Simulation summary

We ran RPBE on ZnTe (F-43m) (in shear on (111) along [1-10], other stresses relaxed) and found that its Cauchy shear stress at 42% shear strain is 3.65 GPa.
We ran LAK on r²SCAN geometries on wz-CdS (P6_3mc) with 2.78% Al substitution on the Cd sublattice, 5.5×10²⁰ cm⁻³ (neutral dopants in a periodic supercell, lattice constants fixed at the undoped r2SCAN+rVV10 values, without SOC) (remark: the same calculation in HSE06 missed its lab check) and found that its calculated dopant-induced band-gap change ΔEg between host-derived band edges is -0.017 eV.